Simulation summary

[DFT-PBEsol] Y4SiSe3 (R-3m): formation enthalpy = -1.63 eV per atom
[DFT-r2SCAN] scandium indium telluride ScInTe2 (R-3m): formation enthalpy = -1.00 eV per atom
[r2SCAN+rVV10] Cs5As6I (P-6m2): formation enthalpy = -0.66 eV per atom
[DFT-r2SCAN] DySc2Ru2Ir intermetallic (P4/mmm): formation enthalpy = -0.69 eV per atom
[DFT-r2SCAN] Mg6PN3 (Ia-3): formation enthalpy = -0.76 eV per atom
[DFT-r2SCAN] barium zirconium antimonide Ba4ZrSb4 (P-1): formation enthalpy = -1.17 eV per atom
[DFT-PBEsol] nickel titanium telluride Ni2TiTe2 (P-3m1): formation enthalpy = -0.48 eV per atom
[r2SCANh] rubidium tin phosphide Rb5SnP3 (Pnma): formation enthalpy = -0.45 eV per atom
[DFT-r2SCAN] silica (C2/c): formation enthalpy = -2.99 eV per atom; vs measured: SiO2 (α): formation enthalpy -910.7 kJ/mol (single crystal, 298.15 K, calorimetry)
[DFT-r2SCAN] cadmium hafnium niobium oxide Cd2HfNbO6 (R-3): formation enthalpy = -2.50 eV per atom
[r2SCAN+rVV10] MgPd3O6 (Cmmm): formation enthalpy = -1.11 eV per atom
[HSE06+D3] BiSiTe3 (R-3): formation enthalpy = -0.20 eV per atom